{"formula": "ScCuBaTe3", "sg": "Cmcm", "xc": "r2SCAN+rVV10", "energy above the convex hull [meV per atom]": 0.0, "atomisation energy per atom [eV atom⁻¹]": 4.38, "calculated density [g/cm3]": 6.01, "spin-orbit-corrected formation energy per atom [eV atom⁻¹]": -1.360}